{"compound": "Mg1 N2 Ta1", "space_group": "R-3m", "system": "V_N (q = 0) center, N-rich", "method": "r2SCAN meta-GGA", "defect formation energy [eV]": 3.23}
{"compound": "hexagonal YGaO3", "space_group": "P63cm", "method": "r2SCAN meta-GGA", "flatness of the equilibrium shape": 1, "mean surface energy of the equilibrium shape [J/m²]": 1.12}
{"compound": "LaRh2Sb2", "space_group": "P4/nmm", "system": "neutral Sb vacancy", "method": "r2SCAN meta-GGA", "change of the net moment by a vacancy [μB]": 0.00}
{"compound": "Al6 Ca4 Cr1 O16", "space_group": "I-4", "method": "HSE06 hybrid DFT", "volume [Å³/atom]": 14.9}
{"compound": "Si4 Ta1 V1", "space_group": "P2", "method": "r2SCAN meta-GGA", "energy of formation [eV/atom]": -0.44}
{"compound": "TlPO3", "space_group": "P-421c", "method": "a fit to the RPA's screening (on r2SCAN's bands)", "inverse range of the screening [Å⁻¹]": 1.28}
{"compound": "ErCrO3", "space_group": "Pnma", "method": "r2SCAN meta-GGA", "remark": "4f moments left out", "net moment [μB/atom]": 0.00}
{"compound": "KSnAs", "space_group": "P63mc", "method": "r2SCAN meta-GGA", "energy of formation [eV/atom]": -0.50}
{"compound": "NdSb", "space_group": "Fm-3m", "method": "r2SCAN meta-GGA", "energy of formation [eV/atom]": -1.45, "experimental value": "formation enthalpy = -58.8 kcal/mol (NaCl type)"}
{"compound": "α-quartz SiO2", "system": "(0001) facet", "method": "r2SCAN meta-GGA", "ionization energy [eV]": 8.70, "experimental value": "SiO2 (amorphous): ionisation energy = 9.4 eV"}
{"compound": "Mn1 Ni7", "space_group": "Fm-3m", "system": "Ni_i center", "method": "r2SCAN meta-GGA", "remark": "with the framework broken", "binding energy of one added Ni atom [eV]": -4.14}
{"compound": "NaCuHf2Se5", "space_group": "Cmcm", "system": "neutral Cu vacancy, Cu-rich", "method": "r2SCAN meta-GGA", "defect formation energy [eV]": 0.80}